First-principles data

Formula & Case & Theory & Remark & ¹¹⁵In Fermi contact hyperfine coupling [MHz] & Principal ¹¹⁵In hyperfine coupling constant of least magnitude [MHz] & Principal hyperfine parameter A_ii of ¹¹⁵In (second largest in magnitude) [MHz] & ¹¹⁵In A-tensor principal value (largest by absolute value) [MHz] \\
\hline
low-density a-InGaZnO4 (ρ = 4.75 g/cm³) & In atom (neighbours O at 2.10, 2.11 and 2.19 Å; nearest metal Ga at 3.35 Å; 2.1 Å from the defect) with the most spin in its sphere at an O vacancy holding one H (charge 0; as H on metal; the missing O was bonded to 2 In and 1 Zn; nearest metals In at 2.1 Å, Zn at 2.2 Å, In at 2.4 Å, Ga at 3.1 Å and Ga at 3.8 Å) & HSE06 on r2SCAN geometries & not checked against measurements; a learned potential made the glass; it may ionize in a larger cell; this method's Ga and In couplings were 30 to 70% too small in two measured radicals; the isotropic part lacks core polarization; this form is never the stable one in HSE06 & 7205 & 7122 & 7127 & 7367 \\
amorphous In-Ga-Zn oxide (In:Ga:Zn = 1:2:1) & In atom (neighbours O at 2.09, 2.15, 2.21 and 2.32 Å; nearest metal Zn at 2.86 Å; 1.78 Å from the defect) with the most spin in its sphere at an O vacancy with one H 3.4 Å away (charge 0; as H on metal; the missing O was bonded to 1 In, 2 Ga and 1 Zn; the metals nearest to the vacant site are In at 1.8 Å, Zn at 2.0 Å, Ga at 2.5 Å, Ga at 3.2 Å and Ga at 3.3 Å) & DFT-r2SCAN & not checked against measurements; a learned potential made the glass; this method's Ga and In couplings were 30 to 70% too small in two measured radicals; the isotropic part lacks core polarization; this form is never the stable one in HSE06 & 5034 & 4927 & 4930 & 5245 \\
amorphous In-Ga-Zn oxide (In:Ga:Zn = 1:4:1) & In atom (neighbours O at 2.10, 2.10, 2.12, 2.12 and 2.13 Å; nearest metal Ga at 3.23 Å; 4.43 Å from the defect) at an O vacancy holding one H (charge 0; as H on metal; the missing O was bonded to 3 Ga and 1 Zn; nearest metals Ga at 1.7 Å, Ga at 1.9 Å, Ga at 2.5 Å, Zn at 2.7 Å and Ga at 3.6 Å) & HSE06 on r2SCAN geometries & not checked against measurements; a learned potential made the glass; it may ionize in a larger cell; this method's Ga and In couplings were 30 to 70% too small in two measured radicals; the isotropic part lacks core polarization; this form is never the stable one in HSE06 & 54.0 & 53.3 & 53.4 & 55.1 \\